DFT results

Task: estimate the DFT (LDA) result for YCuIn in C2/m, monoclinic (remark: doubtful: it includes the strain energy of another functional's geometry).
Answer: E_f -0.42 eV atom⁻¹

Q: What does SOGGA give for ordered HgS₀.₄Se₀.₆ in Imm2, orthorhombic?
A: The E_f is -0.17 eV atom⁻¹.

Task: estimate the rVV10 result for Ga₂TeSe₂ in Cm, monoclinic.
Answer: E_f -0.36 eV atom⁻¹

Q: What does DFT-PBEsol give for RbTaN₂ in R3̄m, rhombohedral?
A: The E_f is -0.86 eV atom⁻¹.